{"compound": "hydroxylated (101) face of α-cristobalite SiO2 with 4.9 OH nm⁻² present as single silanols", "system": "band of the Si-O stretch of OH bonded to Si (mixed with the motion of the slab's own bonds; one mode per cell) at the reacting site after the step O-MoCl3(OH)* + H2O → O-MoCl2(OH)2* + HCl (earlier: MoCl5 binds at O-H and loses Cl as HCl, then H2O replaces the grafted group's Cl with OH, releasing HCl), cell covering 1.6 square nanometres", "method": "GGA-PBEsol", "remark": "the product may have lower forms", "bond length averaged over the stretching bonds [Å]": 1.629}
{"compound": "bare (-111) surface of monoclinic HfO2", "system": "band of the symmetric C-H stretch of CH3 bonded to N (the lower in wavenumber of 2 such; 2 modes per cell) at the reacting site after the step SiMe2(NMe2)2 → SiMe2(NMe2)* + NMe2*, cell covering 1.3 square nanometres", "method": "GGA-PBEsol", "remark": "the product may have lower forms", "bond length averaged over the stretching bonds [Å]": 1.115}